Computed values

| Crystal | Space group | System | Theory | Remark | Result |
|---|---|---|---|---|---|
| tetragonal Al1 N1 Ni1 Sc1 (1 0 1) | P4/nmm, no. 129 | film 9.4 angstroms in thickness | BEEF-vdW | doubtful: it includes the strain energy of another functional's geometry | surface energy 1.4 J/m² |
| monoclinic Ca5 Sr1 Zn6 | C2/m, no. 12 | V_Ca× (site 3 of 3), supercell size: 36 atoms, reference: pure elements | r2SCAN meta-GGA | - | formation energy 1.7 eV |
| SrRuGe3 | P63/mmc | neutral Sr vacancy, 30-atom cell, from the pure elements | HSE06 hybrid DFT | doubtful: it includes the strain energy of another functional's geometry | formation energy 3.1 eV |
| triclinic As3 Cd6 P9 Si5 Sn1 | P1, no. 1 | middle pair | HSE06 hybrid DFT | - | theoretical widest gap near the Fermi level 1.950 eV; theoretical gap between filled and empty levels 1.950 eV; interaction energy of the pair (negative for attraction) -0.075 eV |
| orthorhombic In1 S6 Sb3 | Cmc21, no. 36 | isolated sheet, 1L | TASK | - | theoretical band gap 2.4 eV |
| hexagonal Ge2 In3 La3 Ni1 (10-10) | P-62m, no. 189 | film 6.5 angstroms in thickness | r2SCAN meta-GGA | - | theoretical band gap 0.0 eV |
| TiCrIrZn | F-43m | - | DFT-LDA | - | net magnetic moment 0.7 μB per atom |
| cubic Ag4 O4 S1 Te1 | P213, no. 198 | Pb_Ag (3-fold site), 1 in every 16 substituted | SevenNet-l3i5+D3(BJ) (machine-learned potential) | - | substitution energy -1.0 eV |
| orthorhombic Hf2 N1 (0 0 1) | Pnnm, no. 58 | film 4.8 angstroms in thickness | BEEF-vdW | - | density of states within about 0.2 eV of the Fermi level 0.864 states/eV per atom |
| rhombohedral Ge1 Ni1 O3 (11-20) | R-3, no. 148 | film 9.9 angstroms in thickness | r2SCAN meta-GGA | - | electron affinity 5.2 eV |
| B3 AlSb | - | Ge_Al, 1 in every 27 substituted | r2SCAN meta-GGA | doubtful | substitution energy 1.4 eV |
| monoclinic I1 Sb1 Zn1 | P21/m, no. 11 | - | DFT-LDA | - | volume 32 Å³ per atom |
| rhombohedral Ba5 La3 S8 | R-3m, no. 166 | Cl_S (next to 4 Ba and 2 La), 1 in every 16 substituted | SG4 | - | density of states within about 0.4 eV of the Fermi level 0.406 states/eV per atom |
| tetragonal Al3 La4 O10 | I4/mmm, no. 139 | - | MACE-MPA-0 (machine-learned potential) | - | formation energy -3.4 eV per atom |
| monoclinic Lu2 O7 Si2 (0 1 0) | P21/c, no. 14 | film 15.9 angstroms in thickness | HSE06 hybrid DFT | - | ionization potential 7.8 eV |
| tetragonal Cu1 Ga2 Mn1 Rh2 Ti2 | P-4m2, no. 115 | Rh_Cu×, periodic cell with 32 atoms | HSE12 | - | density of states within about 0.4 eV of the Fermi level 0.223 states/eV per atom |
| ZnCd2Te3 | Cmc21 | - | GGA-PBEsol | - | mean electron effective mass 0.07 electron masses |
| orthorhombic As1 La4 P3 Pd2 Pt2 | Imm2, no. 44 | - | MACE-MPA-0 (machine-learned potential) | - | transverse speed of sound in a polycrystal 2.095 km/s; elastic Debye temperature 250.8 K |
| monoclinic Ga1 Nb1 O4 (0 1 0) | P2/c, no. 13 | film 16.7 angstroms in thickness | HISS+SOC | - | ionization potential 9.2 eV |
| orthorhombic Ba2 Cu3 O5 (0 1 0) | Immm, no. 71 | film 5.9 angstroms in thickness | r2SCAN+rVV10 | - | work function 3.8 eV |
| hexagonal Au1 Sb1 Yb1 (10-10) | P63mc, no. 186 | film 4.0 angstroms in thickness | HSE06 hybrid DFT | - | ionization potential 3.9 eV |
| MnAgAl2 | P4/mmm | - | r2SCAN meta-GGA | - | density of states within about 0.4 eV of the Fermi level 0.349 states/eV per atom; spin polarisation near the Fermi level -11.67 %; largest spin moment on one atom 3.131 μB |
| tetragonal Pb1 Se2 | I4/mcm, no. 140 | Lu_Pb, 1 in every 8 substituted | GGA-PBEsol | doubtful | substitution energy -2.8 eV |
| monoclinic Hf1 N6 Nb1 Ti4 | Pm, no. 6 | B_i×, periodic cell with 24 atoms | GGA-PBEsol | - | density of states within about 0.4 eV of the Fermi level 0.388 states/eV per atom |